Calculations on a complex of an As vacancy defect and substitutional Te on the As site in CuAu-type In0.5Ga0.5As (In and Ga in alternate (001) planes (the real alloy is mostly random), charge +2, atom: Te with 2 Ga at 2.71 to 2.75 Å and 2 In at 2.83 to 2.93 Å, part of the defect) with r²SCAN ΔSCF (remark: such values missed their lab check, which had only other elements; one k-point can split like atoms by about 0.3 eV) yield a ΔE_B(Te 3d) relative to Te_As (q = +1) of 0.01 eV, an initial-state Te 3d binding-energy shift with respect to the Te_As defect with charge +1 of 0.03 eV and a final-state contribution to the Te 3d core-level shift relative to Te on the As site in charge state +1 of -0.02 eV.

Calculations on Cl trapped at a vacancy of C in NbC (Fm-3m) (Cl next to 6 Nb and 12 C, including the vacancy's formation, Cl taken from HCl with release of H2, removed C referred to the pure element) with r²SCAN+rVV10 on rescaled r²SCAN geometries (remark: not checked against measurements; the defect's cell may have distorted, which slightly raises its energy) yield a dissolution energy neglecting zero-point vibrations of 2.72 eV and an energy of solution corrected for zero-point vibrations using r2SCAN frequencies of 2.73 eV.

With HSE06-D3(BJ)//r²SCAN+rVV10 with a ωB97M-V cluster correction, we obtain for the etch step (*Ge)(*GeH)2Ge• + CCl4(g) → (*Ge)(*GeH)2GeCl + CCl3(g) (the dangling bond taking Cl from CCl4) on slab of Ge(110) whose top-layer atoms are each capped with one H (1.36 nm² surface cell) (remark: r2SCAN+rVV10 missed its lab check on barriers; semilocal DFT tends to lower or remove radicals' barriers) an energy barrier from the adsorbed reactants to the transition state of 0.12 eV, a ΔE‡ measured from the separated reactants of -0.20 eV, a reverse barrier from the adsorbed products of 0.97 eV and an effective activation energy E_a,eff (largest rise from any state to any subsequent state, desorption included) of 0.29 eV.

With LAK on r²SCAN geometries, we obtain for an O atom (bonded to 2 In and 2 Zn; 3.35 Å from the defect) at an O vacancy with one H 3.7 Å away (charge -1; as H on metal; the missing O was bonded to 1 In and 2 Zn; the metals nearest to the vacant site are Zn at 1.7 Å, In at 1.8 Å, Zn at 1.8 Å, Zn at 3.0 Å and In at 3.4 Å) in amorphous In-Zn-O with In:Zn = 2:1 (remark: such values missed their lab check; a learned potential made the glass; it may ionize in a larger cell; metals trap two of the electrons, and in HSE06 such forms are almost never as stable as charge +1; the sign means little, as η is near 1) a ¹⁷O NMR quadrupolar coupling parameter C_Q of 2.21 MHz.

Calculations on the reaction O-SiH2(SiH3)* + H2O → O-SiH2(OH)* + SiH4 (co-reactant's ligand exchange; following O-H* + Si3H8 → O-SiH2(SiH3)* + SiH4; the grafted Si is bonded to one O of the surface) on hydroxylated α-cristobalite SiO2(101) (single silanols, 4.9 OH/nm²) (1.63 nm² supercell) with transition-state theory on HSE06-D3(BJ)//r²SCAN+rVV10 with a ωB97M-V cluster correction (remark: r2SCAN+rVV10 missed its lab check on barriers) yield a log10(r/s⁻¹) per free site from the gas at 1 Torr and 100 °C of -11.0, a log10(r/s⁻¹) per free site from the gas at 1 Torr and 200 °C of -8.5, a log10(r/s⁻¹) per free site from the gas at 1 Torr and 300 °C of -6.9, a log10(r/s⁻¹) per free site from the gas at 1 Torr and 400 °C of -5.7, a decadic logarithm of the unimolecular rate constant (s⁻¹) for reaction of the adsorbed complex at 100 °C of -8.9 and a decadic logarithm of the unimolecular rate constant (s⁻¹) for reaction of the adsorbed complex at 200 °C of -4.7.

Calculations on P on In's site near the interface of pseudomorphic In0.5Ga0.5As on InP(001) (3.8 Å into the InP from interface 1, at a site bonded to 4 P) with TASK (remark: one site in one model; one charge is only metastable; the same calculation in HSE06 missed its lab check) yield an energy of the 0/-1 transition level relative to the valence-band edge of In0.5Ga0.5As of 1.16 eV.

With r2SCAN, we obtain for AlP (F-43m) (in tension along [100], other stresses relaxed) a strain energy at 1% tensile strain of 0.6 meV/atom, a strain energy at 2.5% tensile strain of 3.9 meV/atom, a strain energy at 5% tensile strain of 15.9 meV/atom, a strain energy at 7.5% tensile strain of 36.3 meV/atom, a strain energy at 10% tensile strain of 65.5 meV/atom and a strain energy at 12.5% tensile strain of 103.7 meV/atom.

Calculations on a complex of substitutional O on the N site and substitutional B on the Al site in wurtzite AlN (charge 0, spin 1/2, about Cs symmetry, nucleus: Al with 4 N at 1.89 to 1.92 Å, 3.11 Å from the atom with the most spin, mean of 2 alike) with PBEsol on HSE06 geometries yield a ²⁷Al C_Q of 1.81 MHz and a Voronoi atomic spin population ρ of 0.015 electrons.

Calculations on substitutional Cr on the Al site in corundum (Al2O3) (charge +2, spin 1/2, about C1 symmetry, nucleus: O with 1 Cr at 1.68 Å and 3 Al at 1.99 to 2.23 Å, 1.68 Å from the atom with the most spin) with HSE06 yield a ¹⁷O A-tensor eigenvalue of smallest magnitude of -2.66 MHz, an oxygen-17 hyperfine interaction tensor eigenvalue with the middle absolute value of 7.09 MHz, a ¹⁷O A-tensor eigenvalue of largest magnitude of 26.5 MHz and a core contribution to the ¹⁷O Fermi contact term of -17.0 MHz.

Calculations on C_O with added F near the a-HfO2/a-In2O3 interface (at a depth of 6.4 Å in amorphous In2O3 from interface 1) with r2SCAN (remark: one site in one model; shallow levels aren't counted; includes a wider rearrangement of the stack; its depth differs with its charge) yield a charge state stable throughout the band gap of amorphous In2O3 of 5 e.

Calculations on substitutional Y on the Si site in TiSi2 (Fddd, No. 70) with optB86b-vdW on r²SCAN geometries (remark: not checked against measurements) yield a heat of solution of yttrium (references: bulk Y and bulk Si) of 2.09 eV.

With HSE06, we obtain for interstitial Ar in cubic La2O3 (Ia-3) (remark: the carriers may be the host's own; a lower state may be missing; this method missed its lab check on levels) a ZPL position for hole capture by a center of charge -1 of 4.55 eV, a reorganization energy for hole capture by the q = -1 defect of 0.95 eV, an average phonon energy for hole capture in charge state -1 of 45 meV, a lower bound on the HR factor for hole capture at charge -1 of 20.8, a classical activation barrier to radiationless hole capture at a centre of charge -1 of 3.43 eV and a luminescence peak if a centre of charge -1 captures a hole radiatively of 3.60 eV.